DFT results

compound; space group; case; method; remark; ΔEf [eV/atom]; measured
CuCo3; P4/mmm; -; SCAN; doubtful: it includes the strain energy of another functional's geometry; 0.04; -
GaAl5N5P; P3m1, No. 156; -; LDA; -; -1.31; -
full-Heusler MnRu2Si; -; -; MACE-MPA-0 (machine-learned potential); not the ground state; -0.48; -
PtRhCo2; P2/m; -; GGA-PBEsol; -; 0.19; -
Pb2ZrTaO6; P4/mmm; -; r²SCAN; -; -2.48; -
Cu3InAlO6; R3m, No. 160; -; RPBE; doubtful: it includes the strain energy of another functional's geometry; -1.14; -
IrPdNi2Si4; Pm; -; BLYP; -; -0.39; -
CSi11; Pmm2, No. 25; -; PET-OMAD-S (machine-learned potential); -; 0.09; -
Sn3P4; P6_3/m, No. 176; -; PET-OMAD-S (machine-learned potential); -; 0.25; -
Li2BiNbO6; R-3, No. 148; -; GGA-PBE; -; -1.84; -
Mg4PTe2Br; Pmm2, No. 25; -; GGA-PBE; -; -0.83; -
WMoRu5Ir; Amm2, No. 38; -; PET-OMat-S (machine-learned potential); -; -0.15; -
SnGe4C; P3m1, No. 156; -; GGA-PBEsol; -; 0.53; -
ZrWS4; P2/m; -; rVV10; -; -1.09; -
ScFeGe; P-62m, No. 189; -; PET-OMat-S (machine-learned potential); doubtful: it relaxed to a cell whose proportions differ from the given one's by over 8%; -0.57; -
Ta3NbC2; P2/m; -; r²SCAN; -; -0.70; -
AsGaAl2N4; Pm, No. 6; -; GGA-PBE; doubtful: it includes the strain energy of another functional's geometry; -0.58; -
ordered Sn0.25Si0.25Ge0.5; R3m, No. 160; -; SCAN; doubtful: it includes the strain energy of another functional's geometry; 0.11; -
Nb3CO2; P-3m1, No. 164; -; MACE-MPA-0 (machine-learned potential); -; -1.28; -
Cd3Zn4O7; Imm2; -; LDA; doubtful: it includes the strain energy of another functional's geometry; -1.37; -
ZrSeTe; -; atomically thin sheet; r²SCAN; -; -1.30; -
trichromium silicide; Fm-3m, No. 225; -; SevenNet-l3i5 (machine-learned potential); -; -0.27; Cr3Si (Pm-3n): formation enthalpy = -33.7 kcal/mol (298 K)
SnCdSSe; R3m, No. 160; -; r²SCAN; -; -0.52; -
zinc metasilicate; Ibam, No. 72; initially C2/c; GGA-PBEsol; doubtful: it includes the strain energy of another functional's geometry; -2.22; ZnSiO3 (phase not stated): formation enthalpy = -1232 kJ/mol (298 K)
Pb3HfZr2O9; P3m1, No. 156; -; GGA-PBEsol; -; -2.60; -
MnHgS2; P3m1, No. 156; -; GGA-PBE; "not the ground state; doubtful: it includes the strain energy of another functional's geometry"; -0.32; -
GaYN2; P-6m2, No. 187; -; GGA-PBE; -; -0.89; -
MgScGaC2; P-4m2; -; GGA-PBE; -; 0.50; -
WSnS4; Cmmm, No. 65; -; r²SCAN; doubtful: it includes the strain energy of another functional's geometry; -0.32; -
Rb4Pd3Ni3S8; C2, No. 5; -; r²SCAN+rVV10; -; -0.92; -
Ga4TeSeS2; P3m1; -; LDA; -; -0.59; -
CsRbPb2I6; P4/mmm; -; GGA-PBE; doubtful: it includes the strain energy of another functional's geometry; -1.09; -